Calculated properties

| Formula | Space group | System | Theory | Remark | Highest Γ-point phonon frequency [cm-1] |
|---|---|---|---|---|---|
| HfV3P2 | I4mm | +0.75% biaxial strain in the (110) plane | GGA-PBEsol | without LO-TO splitting | 414 |
| CuPtAl2 intermetallic | Cmmm, no. 65 | - | N12 | without LO-TO splitting | 345 |
| Na2CaSiSe4 | I-42m, no. 121 | - | N12 | without LO-TO splitting | 407 |
| Ba2MnH7 (barium manganese hydride) | Cm, no. 8 | on the lattice of Ba2ReH7 | GGA-PBEsol | without LO-TO splitting | 1841 |
| Ti4RhPd intermetallic | P4/mmm, no. 123 | - | HSE | without LO-TO splitting | 341 |
| MgScIrGe (magnesium scandium iridium germanide) | F-43m, no. 216 | - | r²SCAN | without LO-TO splitting | 324 |
| Y3Au2Ga | P4/mmm | -0.75% uniaxial strain along [100] | GGA-PBEsol | without LO-TO splitting | 168 |
| YLuAgO2 (yttrium lutetium silver oxide) | I4mm, no. 107 | - | r²SCAN | without LO-TO splitting | 542 |
| In4Sn2TeS | I-4, no. 82 | on the lattice of Ga4Sn2TeS | r²SCAN | without LO-TO splitting | 316 |
| Mg2TiGeSe6 | R3, no. 146 | - | PET-OMAD-S (machine-learned potential) | without LO-TO splitting | 266 |
| BaCaOTe | P6_3mc, no. 186 | - | HSE | without LO-TO splitting | 551 |
| K4Be4AsP3 | Imm2, no. 44 | - | HSE12 | without LO-TO splitting | 636 |
| ilmenite ZnSnO3 | - | +1.5% biaxial strain in the (0001) plane | r²SCAN | without LO-TO splitting | 616 |
| In2N (indium nitride) | P6_3mc, no. 186 | on the lattice of Sc2N | GGA-PBEsol | without LO-TO splitting | 332 |
| ordered CdS0.75Se0.25 | I4/mmm, no. 139 | +2% uniaxial strain along [100], other dimensions held | GGA-PBEsol | without LO-TO splitting | 244 |
| PtCu3 intermetallic | Cmmm, no. 65 | - | GGA-PBEsol | without LO-TO splitting | 262 |